{"formula": "amorphous In-Ga-Zn oxide (In:Ga:Zn = 5:1:6)", "case": "O atom (bonded to 4 Zn; 3.88 Å from the defect) at interstitial H (charge +1; as a hydroxyl; nearest metals Zn at 2.4 Å, Ga at 2.5 Å, In at 2.7 Å, In at 2.7 Å and In at 3.0 Å)", "xc": "DFT (r2SCAN)", "remark": "such values missed their lab check; a learned potential made the glass; includes a lasting rearrangement of the glass", "quadrupole coupling C_Q of ¹⁷O [MHz]": 2.58, "field-gradient asymmetry η": 0.40}
{"formula": "amorphous ternary oxide containing gallium and zinc in a mole ratio of 1 to 2", "case": "O atom (bonded to 1 Ga and 3 Zn; 3.08 Å from the defect) at an O vacancy holding one H (charge +1; as H on metal; the missing O was bonded to 4 Zn; nearest metals Zn at 1.7 Å, Zn at 2.0 Å, Zn at 2.2 Å, Zn at 2.7 Å and Zn at 3.2 Å)", "xc": "HSE06 on r²SCAN geometries", "remark": "such values missed their lab check; a learned potential made the glass", "quadrupole coupling C_Q of ¹⁷O [MHz]": 1.93}
{"formula": "amorphous Ga-Zn oxide (Ga:Zn = 2:1)", "case": "O atom (bonded to 2 Ga and 1 Zn; 3.02 Å from the defect) at an O vacancy (charge +2; the missing O was bonded to 2 Ga and 2 Zn; nearest metals Ga at 2.2 Å, Zn at 2.4 Å, Ga at 2.4 Å, Zn at 2.7 Å and Zn at 2.8 Å)", "xc": "HSE06 on r²SCAN geometries", "remark": "such values missed their lab check; a learned potential made the glass", "quadrupole coupling C_Q of ¹⁷O [MHz]": 5.48}
{"formula": "amorphous ternary oxide containing gallium and zinc in a mole ratio of 1 to 1", "case": "O atom (bonded to 1 Ga and 3 Zn; to 1 Ga and 2 Zn without the defect; 3.77 Å from the defect) at an O vacancy (charge +2; the missing O was bonded to 2 Ga and 1 Zn; nearest metals Ga at 3.0 Å, Zn at 3.0 Å, Ga at 3.0 Å, Ga at 3.0 Å and Ga at 3.7 Å)", "xc": "HSE06 on r²SCAN geometries", "remark": "such values missed their lab check; a learned potential made the glass; includes a lasting rearrangement of the glass", "quadrupole coupling C_Q of ¹⁷O [MHz]": -3.69}